First-principles data

When a Cr dopant on an Al site ($\mathrm{Cr_{Al}}$) in ordered In$_{0.125}$Al$_{0.875}$N (space group No. 8) (alloy with ordered site occupancy, 4b crystallographic site with 4 adjacent nitrogen atoms, 1.89 Å away on average) is calculated with DD-RSH-CAM (remark: this method missed its lab check on levels), the zero phonon line (electron capture at charge +1) is 3.01 eV, the relaxation energy (electron capture at charge +1) is 1.01 eV, the mean phonon energy (electron capture at charge +1) is 94 meV, the lower bound on the Huang Rhys factor (electron capture at charge +1) is 10.8, the classical barrier to nonradiative capture (electron capture at charge +1) is 0.98 eV and the emission peak if radiative (electron capture at charge +1) is 1.99 eV. When an As dopant on a Ti site ($\mathrm{As_{Ti}}$) in rhombohedral BaTiO$_3$ is calculated with r2SCAN with HSE06 band edges (remark: this method missed its lab check on levels), the zero phonon line (hole capture at charge -1) is 2.26 eV, the relaxation energy (hole capture at charge -1) is 0.88 eV, the mean phonon energy (hole capture at charge -1) is 75 meV, the lower bound on the Huang Rhys factor (hole capture at charge -1) is 11.7, the classical barrier to nonradiative capture (hole capture at charge -1) is 0.54 eV and the emission width at 300 K (hole capture at charge -1) is 0.64 eV. We ran r2SCAN with HSE06 band edges + a polaron self-interaction correction on an Al interstitial defect ($\mathrm{Al_{i}}$) in rutile TiO$_2$ (space group No. 136) (remark: a lower state may be missing) and found that its zero phonon line (hole capture at charge +2) is 3.21 eV, its relaxation energy (hole capture at charge +2) is 0.70 eV, its mean phonon energy (hole capture at charge +2) is 81 meV, its lower bound on the Huang Rhys factor (hole capture at charge +2) is 8.5, its classical barrier to nonradiative capture (hole capture at charge +2) is 2.27 eV and its emission width at 300 K (hole capture at charge +2) is 0.58 eV. We ran r2SCAN with HSE06 band edges on a Cr dopant on a Sc site ($\mathrm{Cr_{Sc}}$) in cubic Sc$_2$O$_3$ (Wyckoff 8a site, 6-fold coordinated by O, mean neighbour distance 2.12 Å) (remark: this method missed its lab check on levels) and found that its zero phonon line (electron capture at charge +1) is 3.95 eV, its relaxation energy (electron capture at charge +1) is 0.90 eV, its mean phonon energy (electron capture at charge +1) is 76 meV, its lower bound on the Huang Rhys factor (electron capture at charge +1) is 11.9, its classical barrier to nonradiative capture (electron capture at charge +1) is 2.57 eV and its emission width at 300 K (electron capture at charge +1) is 0.65 eV. When Bi on Se's site in 2H-WSe2 (space group P63/mmc) is calculated with DD-RSH-CAM (remark: this method missed its lab check on levels), the zero phonon line (electron capture at charge 0) is 1.22 eV, the relaxation energy (electron capture at charge 0) is 0.10 eV, the mean phonon energy (electron capture at charge 0) is 19 meV, the lower bound on the Huang Rhys factor (electron capture at charge 0) is 5.0, the classical barrier to nonradiative capture (electron capture at charge 0) is 3.27 eV and the emission peak if radiative (electron capture at charge 0) is 1.12 eV. When a Ti interstitial defect ($\mathrm{Ti_{i}}$) in monoclinic HfO$_2$ (space group No. 14) is calculated with r2SCAN with HSE06 band edges (remark: a lower state may be missing; an unsure finite-size correction), the zero phonon line (hole capture at charge +2) is 3.12 eV, the relaxation energy (hole capture at charge +2) is 0.85 eV, the mean phonon energy (hole capture at charge +2) is 62 meV, the lower bound on the Huang Rhys factor (hole capture at charge +2) is 13.7, the classical barrier to nonradiative capture (hole capture at charge +2) is 1.52 eV and the emission width at 300 K (hole capture at charge +2) is 0.59 eV. When a Ga dopant on a Sn site ($\mathrm{Ga_{Sn}}$) in rutile SnO$_2$ is calculated with r2SCAN with HSE06 band edges + a polaron self-interaction correction (remark: this method missed its lab check on levels), the zero phonon line (electron capture at charge 0) is 1.90 eV, the relaxation energy (electron capture at charge 0) is 0.98 eV, the mean phonon energy (electron capture at charge 0) is 55 meV, the lower bound on the Huang Rhys factor (electron capture at charge 0) is 17.9, the classical barrier to nonradiative capture (electron capture at charge 0) is 0.22 eV and the emission width at 300 K (electron capture at charge 0) is 0.61 eV. We ran DD-RSH-CAM on a Ta dopant on a Cd site ($\mathrm{Ta_{Cd}}$) in hexagonal CdSe and found that its zero phonon line (hole capture at charge +1) is 1.21 eV, its relaxation energy (hole capture at charge +1) is 0.37 eV, its mean phonon energy (hole capture at charge +1) is 24 meV, its lower bound on the Huang Rhys factor (hole capture at charge +1) is 15.0, its classical barrier to nonradiative capture (hole capture at charge +1) is 0.49 eV and its emission peak if radiative (hole capture at charge +1) is 0.84 eV. We ran r2SCAN with HSE06 band edges on interstitial H in BN (space group F-43m) (remark: a charge may not be stable; not checked against measurements) and found that its zero phonon line (hole capture at charge 0) is 3.92 eV, its relaxation energy (hole capture at charge 0) is 0.66 eV, its mean phonon energy (hole capture at charge 0) is 223 meV, its classical barrier to nonradiative capture (hole capture at charge 0) is 3.99 eV and its emission width at 300 K (hole capture at charge 0) is 0.91 eV. We ran hybrid DFT (HSE06) on interstitial Ni in YAl3N4 (space group Cm) (an ordered alloy) (remark: a lower state may be missing; this method missed its lab check on levels) and found that its zero phonon line (hole capture at charge 0) is 2.26 eV, its relaxation energy (hole capture at charge 0) is 0.71 eV, its mean phonon energy (hole capture at charge 0) is 63 meV, its classical barrier to nonradiative capture (hole capture at charge 0) is 0.83 eV, its emission peak if radiative (hole capture at charge 0) is 1.54 eV and its emission width at 300 K (hole capture at charge 0) is 0.55 eV. When an Ir dopant on a Si site ($\mathrm{Ir_{Si}}$) in zinc-blende Ge$_{0.5}$Si$_{0.5}$ (space group No. 216) is calculated with hybrid DFT (HSE06), the zero phonon line (electron capture at charge +1) is 0.67 eV. When a F dopant on an O site ($\mathrm{F_{O}}$) in cubic Dy$_2$O$_3$ is calculated with DD-RSH-CAM (remark: a lower state may be missing; this method missed its lab check on levels), the zero phonon line (hole capture at charge 0) is 5.95 eV, the relaxation energy (hole capture at charge 0) is 1.27 eV, the mean phonon energy (hole capture at charge 0) is 48 meV, the lower bound on the Huang Rhys factor (hole capture at charge 0) is 26.3, the classical barrier to nonradiative capture (hole capture at charge 0) is 4.31 eV and the emission peak if radiative (hole capture at charge 0) is 4.68 eV. When a Co dopant on an Al site ($\mathrm{Co_{Al}}$) in α-Al$_2$O$_3$ is calculated with hybrid DFT (HSE06) (remark: this method missed its lab check on levels), the zero phonon line (hole capture at charge -2) is 6.84 eV, the relaxation energy (hole capture at charge -2) is 1.15 eV, the mean phonon energy (hole capture at charge -2) is 89 meV, the lower bound on the Huang Rhys factor (hole capture at charge -2) is 12.9, the classical barrier to nonradiative capture (hole capture at charge -2) is 7.01 eV and the emission peak if radiative (hole capture at charge -2) is 5.69 eV. When a Fe interstitial defect ($\mathrm{Fe_{i}}$) in B-Ta$_2$O$_5$ is calculated with hybrid DFT (HSE06) (remark: a lower state may be missing; this method missed its lab check on levels), the zero phonon line (hole capture at charge +2) is 2.59 eV, the relaxation energy (hole capture at charge +2) is 1.22 eV, the mean phonon energy (hole capture at charge +2) is 66 meV, the lower bound on the Huang Rhys factor (hole capture at charge +2) is 18.6, the classical barrier to nonradiative capture (hole capture at charge +2) is 0.38 eV and the emission peak if radiative (hole capture at charge +2) is 1.37 eV. When a Li dopant on a Ga site ($\mathrm{Li_{Ga}}$) in ZnInGaO$_4$ (space group No. 160) is calculated with r2SCAN with HSE06 band edges + a polaron self-interaction correction, the zero phonon line (electron capture at charge -1) is 1.23 eV, the relaxation energy (electron capture at charge -1) is 0.90 eV, the mean phonon energy (electron capture at charge -1) is 48 meV, the lower bound on the Huang Rhys factor (electron capture at charge -1) is 18.8 and the classical barrier to nonradiative capture (electron capture at charge -1) is 0.03 eV. We ran DD-RSH-CAM on a H dopant on an O site ($\mathrm{H_{O}}$) in Si$_2$ON$_2$ (space group No. 36) (remark: the carriers may be the host's own; a charge may not be stable; this method missed its lab check on levels) and found that its zero phonon line (hole capture at charge 0) is 4.87 eV, its relaxation energy (hole capture at charge 0) is 0.93 eV, its mean phonon energy (hole capture at charge 0) is 96 meV, its lower bound on the Huang Rhys factor (hole capture at charge 0) is 9.6, its classical barrier to nonradiative capture (hole capture at charge 0) is 4.18 eV and its emission peak if radiative (hole capture at charge 0) is 3.94 eV. When a La dopant on a Zr site ($\mathrm{La_{Zr}}$) in ordered Hf$_{0.5}$Zr$_{0.5}$O$_2$ (space group No. 65) is calculated with r2SCAN with HSE06 band edges + a polaron self-interaction correction (remark: this method missed its lab check on levels), the zero phonon line (electron capture at charge 0) is 4.73 eV, the relaxation energy (electron capture at charge 0) is 1.19 eV, the mean phonon energy (electron capture at charge 0) is 49 meV, the lower bound on the Huang Rhys factor (electron capture at charge 0) is 24.3, the classical barrier to nonradiative capture (electron capture at charge 0) is 2.62 eV and the emission width at 300 K (electron capture at charge 0) is 0.66 eV. When a P interstitial defect ($\mathrm{P_{i}}$) in diamond (C) is calculated with hybrid DFT (HSE06) (remark: a lower state may be missing; this method missed its lab check on levels), the zero phonon line (electron capture at charge +1) is 3.72 eV, the relaxation energy (electron capture at charge +1) is 0.16 eV, the mean phonon energy (electron capture at charge +1) is 135 meV, the lower bound on the Huang Rhys factor (electron capture at charge +1) is 1.2, the classical barrier to nonradiative capture (electron capture at charge +1) is 20.12 eV and the emission peak if radiative (electron capture at charge +1) is 3.56 eV. We ran r2SCAN with HSE06 band edges on a Ta interstitial defect ($\mathrm{Ta_{i}}$) in monoclinic ZrO$_2$ (space group No. 14) (remark: a lower state may be missing; an unsure finite-size correction) and found that its zero phonon line (electron capture at charge +5) is 2.94 eV, its relaxation energy (electron capture at charge +5) is 0.93 eV, its mean phonon energy (electron capture at charge +5) is 72 meV, its lower bound on the Huang Rhys factor (electron capture at charge +5) is 13.0, its classical barrier to nonradiative capture (electron capture at charge +5) is 1.09 eV and its emission width at 300 K (electron capture at charge +5) is 0.65 eV. We ran r2SCAN+rVV10 with HSE06 band edges on a Ru dopant on a Zn site ($\mathrm{Ru_{Zn}}$) in sphalerite ZnTe and found that its zero phonon line (electron capture at charge 0) is 1.18 eV, its relaxation energy (electron capture at charge 0) is 0.17 eV, its mean phonon energy (electron capture at charge 0) is 19 meV, its lower bound on the Huang Rhys factor (electron capture at charge 0) is 8.9, its classical barrier to nonradiative capture (electron capture at charge 0) is 1.50 eV and its emission width at 300 K (electron capture at charge 0) is 0.23 eV. We ran hybrid DFT (HSE06) on Cl on O's site in ferroelectric LiTaO3 (space group R3c) (remark: this method missed its lab check on levels) and found that its zero phonon line (hole capture at charge 0) is 5.15 eV, its relaxation energy (hole capture at charge 0) is 0.90 eV, its mean phonon energy (hole capture at charge 0) is 87 meV, its lower bound on the Huang Rhys factor (hole capture at charge 0) is 10.4, its classical barrier to nonradiative capture (hole capture at charge 0) is 5.02 eV and its emission peak if radiative (hole capture at charge 0) is 4.25 eV. We ran r2SCAN+rVV10 with HSE06 band edges on Ag on Mo's site in 2H-MoS2 (space group P63/mmc) and found that its zero phonon line (electron capture at charge 0) is 0.84 eV, its relaxation energy (electron capture at charge 0) is 0.03 eV and its emission width at 300 K (electron capture at charge 0) is 0.10 eV. We ran DD-RSH-CAM on a C interstitial defect ($\mathrm{C_{i}}$) in wurtzite GaN (space group No. 186) (remark: a lower state may be missing; this method missed its lab check on levels) and found that its zero phonon line (hole capture at charge +1) is 2.01 eV, its relaxation energy (hole capture at charge +1) is 1.14 eV, its mean phonon energy (hole capture at charge +1) is 124 meV and its classical barrier to nonradiative capture (hole capture at charge +1) is 0.17 eV. We ran hybrid DFT (HSE06) on N on O's site in bixbyite In2O3 (space group Ia-3) (remark: not checked against measurements) and found that its zero phonon line (hole capture at charge -1) is 1.92 eV, its relaxation energy (hole capture at charge -1) is 0.91 eV, its mean phonon energy (hole capture at charge -1) is 47 meV, its lower bound on the Huang Rhys factor (hole capture at charge -1) is 19.5, its classical barrier to nonradiative capture (hole capture at charge -1) is 0.28 eV and its emission peak if radiative (hole capture at charge -1) is 1.01 eV. When interstitial Ru in zinc-blende BP (space group F-43m) is calculated with DD-RSH-CAM (remark: a lower state may be missing; this method missed its lab check on levels), the zero phonon line (electron capture at charge +1) is 1.31 eV, the relaxation energy (electron capture at charge +1) is 0.30 eV, the mean phonon energy (electron capture at charge +1) is 38 meV, the lower bound on the Huang Rhys factor (electron capture at charge +1) is 7.8, the classical barrier to nonradiative capture (electron capture at charge +1) is 0.88 eV and the emission peak if radiative (electron capture at charge +1) is 1.02 eV. When a Ru dopant on a Sr site ($\mathrm{Ru_{Sr}}$) in cubic SrTiO$_3$ (space group No. 221) is calculated with DD-RSH-CAM, the zero phonon line (hole capture at charge +1) is 2.19 eV, the relaxation energy (hole capture at charge +1) is 0.99 eV, the mean phonon energy (hole capture at charge +1) is 67 meV, the lower bound on the Huang Rhys factor (hole capture at charge +1) is 14.9, the classical barrier to nonradiative capture (hole capture at charge +1) is 0.36 eV and the emission peak if radiative (hole capture at charge +1) is 1.19 eV. When a B dopant on a Mg site ($\mathrm{B_{Mg}}$) in rutile MgF$_2$ (space group No. 136) is calculated with hybrid DFT (HSE06) (remark: this method missed its lab check on levels), the zero phonon line (hole capture at charge 0) is 7.70 eV, the relaxation energy (hole capture at charge 0) is 3.75 eV, the mean phonon energy (hole capture at charge 0) is 63 meV, the lower bound on the Huang Rhys factor (hole capture at charge 0) is 59.3, the classical barrier to nonradiative capture (hole capture at charge 0) is 1.04 eV and the emission peak if radiative (hole capture at charge 0) is 3.95 eV. When a Pb dopant on an Al site ($\mathrm{Pb_{Al}}$) in CuAu-ordered Ga$_{0.5}$Al$_{0.5}$As (space group No. 115) (ordered alloy) is calculated with r2SCAN with HSE06 band edges (remark: this method missed its lab check on levels), the zero phonon line (hole capture at charge 0) is 1.39 eV, the relaxation energy (hole capture at charge 0) is 0.18 eV, the mean phonon energy (hole capture at charge 0) is 26 meV, the lower bound on the Huang Rhys factor (hole capture at charge 0) is 7.2, the classical barrier to nonradiative capture (hole capture at charge 0) is 1.97 eV and the emission width at 300 K (hole capture at charge 0) is 0.24 eV. We ran r2SCAN+rVV10 with HSE06 band edges on a Ca dopant on a W site ($\mathrm{Ca_{W}}$) in 2H-WS$_2$ (space group No. 194) and found that its zero phonon line (hole capture at charge -2) is 0.83 eV, its relaxation energy (hole capture at charge -2) is 0.06 eV and its emission width at 300 K (hole capture at charge -2) is 0.13 eV. When a Ni dopant on an Al site ($\mathrm{Ni_{Al}}$) in ordered Sc$_{0.125}$Al$_{0.875}$N (space group No. 8) (atomically ordered alloy, substitution at the 2a Wyckoff site, 4 neighbouring N atoms, average site–N distance 1.91 Å) is calculated with hybrid DFT (HSE06) (remark: this method missed its lab check on levels), the zero phonon line (electron capture at charge 0) is 3.33 eV, the relaxation energy (electron capture at charge 0) is 0.70 eV, the mean phonon energy (electron capture at charge 0) is 84 meV, the lower bound on the Huang Rhys factor (electron capture at charge 0) is 8.4, the classical barrier to nonradiative capture (electron capture at charge 0) is 2.44 eV and the emission peak if radiative (electron capture at charge 0) is 2.62 eV. We ran DD-RSH-CAM on a Zr dopant on an Y site ($\mathrm{Zr_{Y}}$) in YAG (Y$_3$Al$_5$O$_{12}$) (space group No. 230) (remark: this method missed its lab check on levels) and found that its zero phonon line (hole capture at charge 0) is 6.07 eV, its relaxation energy (hole capture at charge 0) is 1.09 eV, its mean phonon energy (hole capture at charge 0) is 76 meV, its lower bound on the Huang Rhys factor (hole capture at charge 0) is 14.4, its classical barrier to nonradiative capture (hole capture at charge 0) is 5.70 eV and its emission peak if radiative (hole capture at charge 0) is 4.98 eV. When a Cr dopant on an Al site ($\mathrm{Cr_{Al}}$) in wurtzite AlN is calculated with r2SCAN with HSE06 band edges (remark: this method missed its lab check on levels), the zero phonon line (hole capture at charge 0) is 2.87 eV, the relaxation energy (hole capture at charge 0) is 0.75 eV, the mean phonon energy (hole capture at charge 0) is 82 meV, the lower bound on the Huang Rhys factor (hole capture at charge 0) is 9.2, the classical barrier to nonradiative capture (hole capture at charge 0) is 1.49 eV and the emission width at 300 K (hole capture at charge 0) is 0.61 eV.